Calculated properties

[EAM (force field)] CuAg2Co2 (No. 12): Voigt–Reuss–Hill shear modulus = 36.39 GPa, Hill-averaged Young's modulus = 100.2 GPa, VRH Poisson's ratio = 0.377, polycrystalline longitudinal sound velocity = 4.406 km s⁻¹, transverse wave speed cT in a polycrystalline solid = 1.960 km s⁻¹, θD^el = 273.7 K
[DFT-r2SCAN] AuPO4 (I-4): Voigt–Reuss–Hill shear modulus = 48.79 GPa, Hill-averaged Young's modulus = 118.0 GPa, second-order elastic constant C11 = 252.3 GPa, second-order elastic constant C12 = -51.79 GPa, second-order elastic constant C13 = 45.47 GPa, second-order elastic constant C33 = 70.13 GPa
[Stillinger-Weber (force field)] ordered ZnSe0.5Te0.5 (No. 121): Voigt–Reuss–Hill shear modulus = 30.19 GPa, Hill-averaged Young's modulus = 79.43 GPa, second-order elastic constant C11 = 104.8 GPa, second-order elastic constant C12 = 58.61 GPa, second-order elastic constant C13 = 55.07 GPa, second-order elastic constant C33 = 99.83 GPa
[MACE-MPA-0 (machine-learned potential)] Sr2Pd3Au3Ga2 (C2/m): Voigt–Reuss–Hill shear modulus = 22.79 GPa, Hill-averaged Young's modulus = 61.53 GPa, highest Gamma-point phonon wavenumber of the calculated cell = 221.8 1/cm, VRH Poisson's ratio = 0.350, polycrystalline longitudinal sound velocity = 3.239 km s⁻¹, transverse wave speed cT in a polycrystalline solid = 1.555 km s⁻¹